Compound, Space group, Case, Method, Strain normal to the (110) plane [%]
Sr₂SSe, #123, ε_biax = -0.75% in the (110) plane, r²SCAN, 0.231